| Crystal | Space group | Theory | Remark | Result |
|---|---|---|---|---|
| orthorhombic Ca2AgBiS4 | Fmm2, orthorhombic | r²SCAN | signs depend on the cell's orientation | SHG coefficient d31 -124 pm/V; SHG coefficient d33 25.0 pm/V; SHG coefficient d32 -12.0 pm/V |
| struvite-type RbMgPO4·6H2O | - | r²SCAN | signs depend on the cell's orientation | SHG coefficient d33 0.84 pm/V; SHG coefficient d32 -0.54 pm/V; SHG coefficient d31 -0.48 pm/V |